Relaxed structures from a DFT study of the CsCl-type RhAl(110) / 7 atomic planes of N-terminated rock-salt TaN(111) / CsCl-type RhAl(110) junction

They can include metastable forms and reference structures, such as a clean host or a free molecule. Learned potentials proposed many of the starting structures, and made any amorphous part.

The stack (Al80N48Rh80Ta36), relaxed in r2SCAN under constraints:
244
Lattice="6.044 0 0 0 16.6176 0 0 0 41" pbc="T T F"
Al 2.115 1.939 5.471
Al 5.137 1.939 5.471
Rh 0.604 4.016 5.471
Rh 3.626 4.016 5.471
Al 2.115 6.093 5.471
Al 5.137 6.093 5.471
Rh 0.604 8.17 5.471
Rh 3.626 8.17 5.471
Al 2.115 10.248 5.471
Al 5.137 10.248 5.471
Rh 0.604 12.325 5.471
Rh 3.626 12.325 5.471
Al 2.115 14.402 5.471
Al 5.137 14.402 5.471
Rh 0.604 16.479 5.471
Rh 3.626 16.479 5.471
Rh 0.604 1.939 7.575
Rh 3.626 1.939 7.575
Al 2.115 4.016 7.575
Al 5.137 4.016 7.575
Rh 0.604 6.093 7.575
Rh 3.626 6.093 7.575
Al 2.115 8.17 7.575
Al 5.137 8.17 7.575
Rh 0.604 10.248 7.575
Rh 3.626 10.248 7.575
Al 2.115 12.325 7.575
Al 5.137 12.325 7.575
Rh 0.604 14.402 7.575
Rh 3.626 14.402 7.575
Al 2.115 16.479 7.575
Al 5.137 16.479 7.575
Al 2.103 10.244 9.572
Al 5.135 10.242 9.608
Rh 3.599 12.353 9.65
Al 2.127 1.939 9.698
Al 5.149 1.939 9.703
Rh 0.637 4.017 9.694
Rh 3.657 4.019 9.694
Al 2.149 6.074 9.712
Al 5.17 6.073 9.711
Rh 0.629 8.135 9.664
Rh 3.647 8.133 9.659
Rh 0.58 12.353 9.653
Al 2.084 14.411 9.705
Al 5.108 14.412 9.702
Rh 0.582 16.474 9.692
Rh 3.604 16.474 9.69
Rh 0.63 10.249 11.602
Rh 3.564 10.246 11.581
Rh 0.642 1.933 11.797
Rh 3.652 1.932 11.79
Al 5.226 4.012 11.837
Rh 0.685 6.073 11.84
Rh 3.702 6.084 11.841
Al 2.186 8.124 11.801
Al 5.217 8.109 11.766
Al 2.041 12.354 11.79
Al 5.062 12.366 11.751
Rh 0.535 14.387 11.836
Rh 3.558 14.391 11.818
Al 2.035 16.462 11.825
Al 5.062 16.46 11.825
Al 2.207 4.014 11.854
Al 5.073 10.238 13.376
Al 2.119 10.227 13.715
Rh 0.785 8.232 13.846
Rh 0.397 12.164 13.842
Rh 3.437 12.226 13.833
Rh 3.402 16.433 13.836
Al 5.219 1.915 13.927
Rh 0.808 3.99 13.908
Rh 3.848 3.987 13.881
Rh 3.82 8.242 13.852
Rh 0.381 16.428 13.856
Al 2.225 1.945 14.037
Al 5.356 6.132 14.105
Al 1.899 14.343 14.094
Al 4.911 14.355 14.102
Al 2.329 6.117 14.163
N 5.854 0.92 15.693
N 2.814 0.951 15.769
N 4.082 8.922 15.915
Ta 5.694 10.142 15.887
N 6.029 12.093 15.922
N 1.265 3.571 15.965
N 4.193 3.604 15.987
N 2.958 11.832 15.956
N 1.507 14.515 16.001
N 4.524 14.493 15.996
N 2.615 6.256 16.086
N 5.686 6.324 16.058
N 1.248 9.071 16.062
Ta 5.983 15.713 16.65
Ta 2.99 15.761 16.619
Ta 5.759 4.438 16.799
Ta 4.399 1.76 17.043
Ta 4.125 7.269 16.998
Ta 1.153 7.373 17.04
Ta 1.207 1.792 17.088
Ta 1.488 12.701 17.141
Ta 2.72 4.441 17.217
Ta 2.882 10.115 17.186
Ta 4.426 12.658 17.153
N 4.876 10.6 17.796
N 1.428 16.314 18.126
N 4.391 16.3 18.089
N 2.835 2.408 18.308
N 5.756 2.904 18.292
N 1.315 10.975 18.337
N 2.966 13.737 18.287
N 1.177 5.516 18.433
N 4.282 5.54 18.405
N 2.759 8.055 18.415
N 5.94 13.675 18.364
N 5.79 8.021 18.514
Ta 5.806 0.839 19.303
Ta 1.344 3.554 19.437
Ta 2.931 0.592 19.535
Ta 4.165 3.638 19.494
Ta 1.338 9.229 19.507
Ta 4.35 9.253 19.46
Ta 5.775 11.748 19.453
Ta 2.96 11.806 19.53
Ta 1.479 14.533 19.589
Ta 4.369 14.55 19.689
Ta 2.755 6.293 19.864
Ta 5.778 6.274 19.861
N 5.952 15.651 20.472
N 1.324 1.667 20.659
N 4.292 1.828 20.655
N 1.373 12.687 20.737
N 5.784 4.265 20.823
N 5.839 10.003 20.832
N 2.705 4.316 20.889
N 2.782 9.972 20.855
N 4.451 12.823 20.898
N 3.001 15.643 20.905
N 1.264 7.483 20.996
N 4.274 7.491 20.991
Ta 1.25 16.262 21.903
Ta 4.274 11.005 21.987
Ta 2.821 13.801 21.968
Ta 1.209 5.38 22.095
Ta 4.227 5.385 22.067
Ta 1.323 11.013 22.054
Ta 2.69 2.56 22.194
Ta 5.69 2.591 22.164
Ta 2.783 8.053 22.5
Ta 5.795 8.061 22.486
N 5.796 0.743 22.887
N 2.607 0.819 23.046
N 1.237 14.635 23.021
N 1.21 3.475 23.113
N 4.238 3.456 23.146
N 1.27 9.183 23.2
N 4.286 9.189 23.198
N 2.801 11.77 23.191
N 5.83 11.592 23.272
N 4.251 14.554 23.322
N 2.734 6.268 23.368
N 5.764 6.266 23.352
Ta 4.223 16.513 23.573
Ta 5.871 13.506 23.69
Al 2.743 11.165 25.131
Al 2.746 6.62 25.304
Al 5.769 6.642 25.302
Al 5.78 10.981 25.307
Rh 1.265 8.904 25.392
Rh 4.255 8.899 25.388
Rh 1.232 4.498 25.714
Rh 4.262 4.526 25.717
Al 2.775 2.496 25.773
Al 5.746 2.48 25.77
Rh 1.254 0.477 25.905
Rh 1.152 13.043 25.945
Rh 4.287 13.011 25.945
Al 2.726 14.998 25.883
Rh 4.25 0.451 25.964
Al 5.768 15.099 26.026
Al 2.745 8.818 27.532
Al 5.776 8.812 27.523
Rh 1.238 6.765 27.597
Rh 4.259 6.774 27.607
Al 2.752 4.685 27.711
Al 5.765 4.684 27.713
Rh 1.236 10.841 27.748
Rh 4.257 10.821 27.744
Al 2.706 0.509 27.929
Al 5.81 0.518 27.933
Rh 1.238 2.598 27.901
Rh 4.259 2.584 27.915
Al 2.749 12.908 27.895
Al 5.744 12.911 27.92
Rh 1.247 15.031 28.012
Rh 4.239 15.041 28.012
Al 2.747 6.754 29.8
Al 5.768 6.753 29.8
Rh 1.235 8.77 29.84
Rh 4.258 8.771 29.845
Al 2.746 10.814 29.849
Al 5.768 10.813 29.845
Al 2.746 2.621 29.945
Al 5.771 2.622 29.946
Rh 1.236 4.71 29.876
Rh 4.258 4.71 29.88
Rh 1.235 0.523 29.987
Rh 4.257 0.521 29.978
Rh 1.233 12.902 29.951
Rh 4.252 12.899 29.957
Al 2.747 15.021 30.006
Al 5.764 15.021 29.992
Al 2.746 0.493 32.013
Al 5.768 0.493 32.013
Rh 1.235 2.57 32.013
Rh 4.257 2.57 32.013
Al 2.746 4.647 32.013
Al 5.768 4.647 32.013
Rh 1.235 6.724 32.013
Rh 4.257 6.724 32.013
Al 2.746 8.801 32.013
Al 5.768 8.801 32.013
Rh 1.235 10.879 32.013
Rh 4.257 10.879 32.013
Al 2.746 12.956 32.013
Al 5.768 12.956 32.013
Rh 1.235 15.033 32.013
Rh 4.257 15.033 32.013
Rh 1.235 0.493 34.116
Rh 4.257 0.493 34.116
Al 2.746 2.57 34.116
Al 5.768 2.57 34.116
Rh 1.235 4.647 34.116
Rh 4.257 4.647 34.116
Al 2.746 6.724 34.116
Al 5.768 6.724 34.116
Rh 1.235 8.801 34.116
Rh 4.257 8.801 34.116
Al 2.746 10.879 34.116
Al 5.768 10.879 34.116
Rh 1.235 12.956 34.116
Rh 4.257 12.956 34.116
Al 2.746 15.033 34.116
Al 5.768 15.033 34.116

The stack (Al80N48Rh80Ta36), relaxed in r2SCAN under constraints:
244
Lattice="6.044 0 0 0 16.6176 0 0 0 41" pbc="T T F"
Al 1.511 1.108 5.148
Al 4.533 1.108 5.148
Rh 0 3.185 5.148
Rh 3.022 3.185 5.148
Al 1.511 5.262 5.148
Al 4.533 5.262 5.148
Rh 0 7.339 5.148
Rh 3.022 7.339 5.148
Al 1.511 9.417 5.148
Al 4.533 9.417 5.148
Rh 0 11.494 5.148
Rh 3.022 11.494 5.148
Al 1.511 13.571 5.148
Al 4.533 13.571 5.148
Rh 0 15.648 5.148
Rh 3.022 15.648 5.148
Rh 0 1.108 7.251
Rh 3.022 1.108 7.251
Al 1.511 3.185 7.251
Al 4.533 3.185 7.251
Rh 0 5.262 7.251
Rh 3.022 5.262 7.251
Al 1.511 7.339 7.251
Al 4.533 7.339 7.251
Rh 0 9.417 7.251
Rh 3.022 9.417 7.251
Al 1.511 11.494 7.251
Al 4.533 11.494 7.251
Rh 0 13.571 7.251
Rh 3.022 13.571 7.251
Al 1.511 15.648 7.251
Al 4.533 15.648 7.251
Al 1.506 1.107 9.345
Al 4.532 1.107 9.333
Rh 3.019 3.188 9.346
Rh 6.042 3.188 9.345
Rh 0 7.337 9.344
Rh 3.024 7.336 9.348
Al 1.515 9.416 9.345
Al 4.534 9.416 9.333
Rh 0.003 11.497 9.346
Rh 3.024 11.497 9.345
Rh 3.022 15.646 9.344
Rh 6.042 15.644 9.349
Al 1.508 5.264 9.354
Al 4.534 5.263 9.356
Al 1.514 13.572 9.354
Al 4.532 13.572 9.356
Rh 3.026 1.109 11.398
Rh 6.025 1.099 11.405
Rh 3.021 5.261 11.428
Rh 6.04 5.27 11.432
Rh 3.04 9.408 11.405
Rh 6.04 9.418 11.399
Rh 0.001 13.569 11.427
Rh 3.026 13.579 11.432
Al 1.488 3.193 11.483
Al 4.538 3.19 11.488
Al 1.492 7.329 11.487
Al 4.553 7.333 11.51
Al 1.534 11.502 11.484
Al 4.529 11.498 11.489
Al 1.53 15.638 11.487
Al 4.513 15.641 11.51
Al 1.503 1.117 13.465
Rh 6.02 3.219 13.496
Rh 0.021 7.322 13.542
Al 1.52 9.427 13.467
Rh 3.047 11.529 13.496
Rh 3.001 15.631 13.543
Al 4.515 1.099 13.638
Rh 2.984 3.137 13.561
Rh 2.97 7.375 13.551
Al 4.551 9.409 13.638
Rh 0.04 11.446 13.563
Rh 0.051 15.684 13.55
Al 1.559 5.247 13.666
Al 4.472 5.267 13.658
Al 1.463 13.557 13.665
Al 4.595 13.576 13.659
Ta 2.418 2.586 16.042
Ta 2.296 7.906 16.007
Ta 0.603 10.895 16.046
Ta 0.726 16.215 16.006
N 0.76 1.558 16.517
N 2.261 9.867 16.521
N 0.741 7.002 16.695
N 2.281 15.312 16.694
N 2.257 4.343 16.811
N 3.776 7.033 16.829
N 0.765 12.651 16.815
N 5.29 15.342 16.83
N 3.823 1.554 16.864
N 5.242 9.862 16.868
N 5.259 4.197 16.963
N 3.809 12.506 16.968
Ta 5.387 2.386 17.768
Ta 0.715 5.331 17.783
Ta 3.749 5.316 17.761
Ta 3.675 10.695 17.772
Ta 2.306 13.642 17.78
Ta 5.316 13.63 17.766
Ta 5.355 7.975 18.005
Ta 3.713 16.283 18.006
N 5.235 6.006 19.1
N 3.828 14.305 19.108
N 2.314 0.592 19.202
N 5.271 0.699 19.19
N 0.731 3.359 19.221
N 2.274 5.91 19.228
N 0.711 8.894 19.2
N 3.799 9.007 19.194
N 2.293 11.666 19.224
N 0.752 14.219 19.23
N 3.835 3.325 19.29
N 5.235 11.631 19.296
Ta 0.729 7.028 20.204
Ta 2.296 15.343 20.202
Ta 3.855 7.165 20.288
Ta 5.211 15.475 20.286
Ta 0.905 1.441 20.415
Ta 2.116 9.753 20.422
Ta 3.743 1.582 20.547
Ta 2.26 4.053 20.481
Ta 5.265 4.33 20.469
Ta 5.337 9.883 20.546
Ta 0.766 12.362 20.484
Ta 3.805 12.622 20.48
N 5.362 2.55 21.531
N 2.23 7.877 21.538
N 3.706 10.855 21.531
N 0.794 16.185 21.536
N 0.753 5.211 21.649
N 3.755 5.353 21.568
N 5.303 7.888 21.572
N 5.312 13.663 21.568
N 3.765 16.2 21.57
N 2.272 13.519 21.651
N 2.323 2.487 21.844
N 0.696 10.799 21.852
Ta 2.269 0.577 22.783
Ta 0.756 8.885 22.787
Ta 0.682 3.021 22.996
Ta 2.206 6.002 23.01
Ta 5.258 5.988 23.045
Ta 2.336 11.33 22.998
Ta 0.819 14.313 23.011
Ta 3.811 14.293 23.045
N 0.715 7.018 23.834
N 2.311 15.329 23.832
N 5.256 4.231 23.919
N 3.812 12.539 23.921
N 0.679 1.363 24.024
N 2.142 4.293 24.007
N 3.758 6.909 23.99
N 2.344 9.672 24.028
N 0.883 12.605 24.012
N 5.31 15.22 23.988
N 3.703 1.473 24.256
N 5.364 9.781 24.259
Ta 3.708 3.393 24.731
Ta 5.36 11.702 24.732
Ta 5.206 0.355 24.8
Ta 3.86 8.663 24.801
Al 5.99 5.95 27.13
Al 3.047 5.953 27.115
Al 3.078 14.261 27.13
Al 6.02 14.263 27.114
Al 3.033 1.727 27.192
Al 0.043 1.846 27.241
Rh 4.455 3.841 27.201
Rh 1.542 3.883 27.24
Al 6.033 10.035 27.192
Al 2.98 10.155 27.242
Rh 1.48 12.193 27.239
Rh 4.612 12.15 27.201
Rh 1.506 8.002 27.271
Rh 4.437 8.05 27.264
Rh 1.516 16.312 27.271
Rh 4.63 16.36 27.263
Al 0.006 3.88 29.265
Al 3.011 3.874 29.282
Rh 1.502 5.942 29.344
Al 2.987 8.022 29.31
Al 6.04 8.016 29.286
Al 0.012 12.184 29.283
Al 3.017 12.189 29.265
Rh 1.521 14.252 29.343
Al 0.035 16.331 29.309
Al 3.027 16.325 29.286
Rh 1.526 1.799 29.362
Rh 4.543 1.799 29.377
Rh 4.526 5.942 29.351
Rh 1.497 10.107 29.361
Rh 4.524 10.108 29.377
Rh 4.541 14.251 29.351
Al 0.003 1.796 31.433
Al 3.029 1.795 31.436
Rh 1.511 3.87 31.427
Rh 4.534 3.874 31.432
Al 3.017 5.945 31.423
Al 6.043 5.945 31.42
Rh 1.504 8.026 31.43
Rh 4.529 8.02 31.431
Al 3.02 10.105 31.433
Al 6.037 10.104 31.436
Rh 1.512 12.179 31.426
Rh 4.533 12.183 31.432
Al 0.006 14.254 31.423
Al 3.024 14.254 31.42
Rh 1.519 16.334 31.431
Rh 4.538 16.329 31.431
Rh 1.511 1.793 33.525
Rh 4.533 1.793 33.525
Al 0 3.87 33.525
Al 3.022 3.87 33.525
Rh 1.511 5.948 33.525
Rh 4.533 5.948 33.525
Al 0 8.025 33.525
Al 3.022 8.025 33.525
Rh 1.511 10.102 33.525
Rh 4.533 10.102 33.525
Al 0 12.179 33.525
Al 3.022 12.179 33.525
Rh 1.511 14.256 33.525
Rh 4.533 14.256 33.525
Al 0 16.334 33.525
Al 3.022 16.334 33.525
Al 0 1.793 35.628
Al 3.022 1.793 35.628
Rh 1.511 3.87 35.628
Rh 4.533 3.87 35.628
Al 0 5.948 35.628
Al 3.022 5.948 35.628
Rh 1.511 8.025 35.628
Rh 4.533 8.025 35.628
Al 0 10.102 35.628
Al 3.022 10.102 35.628
Rh 1.511 12.179 35.628
Rh 4.533 12.179 35.628
Al 0 14.256 35.628
Al 3.022 14.256 35.628
Rh 1.511 16.334 35.628
Rh 4.533 16.334 35.628

The stack (Al80N48Rh80Ta36), relaxed in r2SCAN under constraints:
244
Lattice="6.044 0 0 0 16.6176 0 0 0 41" pbc="T T F"
Al 1.511 1.108 5.148
Al 4.533 1.108 5.148
Rh 0 3.185 5.148
Rh 3.022 3.185 5.148
Al 1.511 5.262 5.148
Al 4.533 5.262 5.148
Rh 0 7.339 5.148
Rh 3.022 7.339 5.148
Al 1.511 9.417 5.148
Al 4.533 9.417 5.148
Rh 0 11.494 5.148
Rh 3.022 11.494 5.148
Al 1.511 13.571 5.148
Al 4.533 13.571 5.148
Rh 0 15.648 5.148
Rh 3.022 15.648 5.148
Rh 0 1.108 7.251
Rh 3.022 1.108 7.251
Al 1.511 3.185 7.251
Al 4.533 3.185 7.251
Rh 0 5.262 7.251
Rh 3.022 5.262 7.251
Al 1.511 7.339 7.251
Al 4.533 7.339 7.251
Rh 0 9.417 7.251
Rh 3.022 9.417 7.251
Al 1.511 11.494 7.251
Al 4.533 11.494 7.251
Rh 0 13.571 7.251
Rh 3.022 13.571 7.251
Al 1.511 15.648 7.251
Al 4.533 15.648 7.251
Al 1.527 1.117 9.342
Rh 0.008 3.178 9.349
Al 1.508 5.253 9.342
Al 4.532 5.254 9.336
Rh 3.004 7.339 9.338
Rh 6.032 7.341 9.344
Al 1.495 9.426 9.341
Rh 3.015 11.487 9.349
Al 1.514 13.562 9.341
Al 4.534 13.563 9.336
Rh 0.018 15.649 9.338
Rh 3.034 15.65 9.344
Al 4.543 1.118 9.364
Rh 3.029 3.19 9.353
Al 4.522 9.426 9.364
Rh 6.037 11.499 9.353
Rh 0.044 1.123 11.446
Rh 3.031 1.122 11.43
Rh 3.023 5.247 11.434
Rh 6.043 5.245 11.406
Al 4.47 7.345 11.411
Rh 2.978 9.431 11.445
Rh 6.034 9.431 11.429
Rh 3.023 13.553 11.404
Rh 6.042 13.556 11.432
Al 4.596 15.654 11.412
Al 1.521 3.177 11.521
Al 4.564 3.179 11.508
Al 1.5 7.351 11.456
Al 1.502 11.486 11.52
Al 4.502 11.488 11.508
Al 1.521 15.659 11.456
Rh 5.892 7.325 13.409
Rh 3.173 15.632 13.409
Al 4.659 1.103 13.516
Al 1.519 5.305 13.529
Al 4.406 9.413 13.515
Al 1.503 13.613 13.528
Rh 3.093 3.126 13.617
Al 4.5 5.238 13.589
Rh 2.933 7.344 13.601
Rh 5.974 11.434 13.617
Al 4.566 13.546 13.588
Rh 0.088 15.652 13.601
Rh 0.11 3.253 13.694
Rh 2.913 11.561 13.693
Al 1.596 1.069 13.949
Al 1.427 9.379 13.951
Ta 5.395 7.448 15.857
Ta 3.674 15.758 15.857
N 2.096 0.627 16.028
Ta 3.484 2.224 15.973
Ta 2.336 7.45 16.045
N 0.927 8.936 16.03
Ta 5.582 10.531 15.973
Ta 0.689 15.758 16.045
Ta 0.643 4.111 16.159
Ta 2.378 12.42 16.158
N 0.872 6.066 16.332
N 2.152 14.376 16.333
N 4.894 0.642 16.474
N 4.172 8.951 16.473
N 3.903 6.247 16.771
N 5.165 14.556 16.771
N 2.309 3.507 16.907
N 0.711 11.817 16.906
N 5.054 3.337 16.994
N 4.01 11.645 16.994
Ta 3.76 4.758 17.939
Ta 5.305 13.067 17.938
Ta 5.298 1.544 18.323
Ta 3.767 9.853 18.322
N 2.334 5.119 19.345
N 3.757 7.986 19.28
N 0.685 13.428 19.346
N 5.308 16.295 19.281
N 0.718 2.376 19.374
N 3.826 2.387 19.362
N 5.206 5.096 19.386
N 0.753 7.886 19.431
N 2.301 10.685 19.372
N 5.236 10.697 19.363
N 3.857 13.406 19.385
N 2.266 16.196 19.432
Ta 0.76 6.079 20.183
Ta 2.259 14.388 20.183
Ta 0.766 0.538 20.541
Ta 3.788 0.535 20.519
Ta 2.256 3.04 20.522
Ta 3.786 6.34 20.536
Ta 2.242 8.841 20.528
Ta 5.264 8.849 20.529
Ta 0.765 11.35 20.521
Ta 5.277 14.649 20.537
Ta 5.282 3.302 20.875
Ta 3.782 11.611 20.875
N 5.288 1.495 21.627
N 3.775 9.804 21.627
N 0.835 4.285 21.673
N 3.707 4.262 21.713
N 2.215 6.994 21.695
N 5.323 7.005 21.686
N 2.184 12.594 21.672
N 5.357 12.571 21.713
N 0.805 15.302 21.697
N 3.741 15.313 21.686
N 2.286 1.395 21.779
N 0.735 9.704 21.777
Ta 0.745 7.837 22.735
Ta 2.276 16.145 22.736
Ta 2.283 4.623 23.12
Ta 0.737 12.932 23.12
N 0.989 6.045 24.065
N 2.032 14.353 24.065
N 3.734 5.875 24.152
N 5.331 14.182 24.153
N 2.14 3.134 24.288
N 0.877 11.443 24.288
N 1.871 0.429 24.586
N 1.148 8.739 24.585
N 5.171 3.315 24.727
N 3.89 11.623 24.726
Ta 5.4 5.271 24.9
Ta 3.665 13.579 24.901
N 5.115 0.446 25.028
Ta 3.707 1.932 25.014
N 3.946 8.755 25.03
Ta 5.353 10.241 25.014
Ta 2.559 7.157 25.085
Ta 0.46 15.468 25.085
Ta 0.648 1.933 25.201
Ta 2.368 10.241 25.201
Al 4.615 0.003 27.109
Al 4.447 8.313 27.111
Rh 5.932 6.13 27.365
Rh 2.949 6.256 27.442
Rh 3.129 14.439 27.365
Rh 0.067 14.566 27.442
Rh 3.109 2.038 27.457
Al 1.542 4.144 27.47
Al 4.523 4.077 27.53
Al 1.383 8.279 27.543
Rh 5.954 10.349 27.458
Al 4.539 12.387 27.531
Al 1.476 12.454 27.471
Al 1.636 16.586 27.544
Rh 0.15 2.057 27.65
Rh 2.869 10.368 27.65
Al 4.521 6.205 29.538
Al 4.54 14.514 29.539
Al 1.572 2.037 29.647
Al 4.542 2.031 29.603
Rh 3.018 4.135 29.625
Al 1.478 6.203 29.551
Rh 3.01 8.26 29.629
Rh 5.998 8.259 29.612
Al 1.446 10.345 29.647
Al 4.521 10.34 29.603
Rh 0 12.444 29.626
Al 1.539 14.511 29.55
Rh 0.008 16.568 29.63
Rh 3.064 16.568 29.613
Rh 6.043 4.137 29.653
Rh 3.019 12.447 29.654
Rh 0.01 2.041 31.714
Rh 3.038 2.042 31.72
Al 1.51 4.128 31.722
Al 4.534 4.128 31.717
Rh 3.013 6.191 31.706
Rh 6.034 6.203 31.709
Al 1.499 8.264 31.694
Al 4.514 8.264 31.717
Rh 3.008 10.349 31.714
Rh 6.024 10.35 31.72
Al 1.508 12.436 31.723
Al 4.528 12.437 31.717
Rh 0.005 14.5 31.706
Rh 3.027 14.512 31.709
Al 1.519 16.573 31.695
Al 4.547 16.573 31.717
Al 1.509 2.041 33.807
Al 4.531 2.041 33.807
Rh 3.02 4.118 33.807
Rh 6.042 4.118 33.807
Al 1.509 6.196 33.807
Al 4.531 6.196 33.807
Rh 3.02 8.273 33.807
Rh 6.042 8.273 33.807
Al 1.509 10.35 33.807
Al 4.531 10.35 33.807
Rh 3.02 12.427 33.807
Rh 6.042 12.427 33.807
Al 1.509 14.504 33.807
Al 4.531 14.504 33.807
Rh 3.02 16.582 33.807
Rh 6.042 16.582 33.807
Rh 3.02 2.041 35.911
Rh 6.042 2.041 35.911
Al 1.509 4.118 35.911
Al 4.531 4.118 35.911
Rh 3.02 6.196 35.911
Rh 6.042 6.196 35.911
Al 1.509 8.273 35.911
Al 4.531 8.273 35.911
Rh 3.02 10.35 35.911
Rh 6.042 10.35 35.911
Al 1.509 12.427 35.911
Al 4.531 12.427 35.911
Rh 3.02 14.504 35.911
Rh 6.042 14.504 35.911
Al 1.509 16.582 35.911
Al 4.531 16.582 35.911
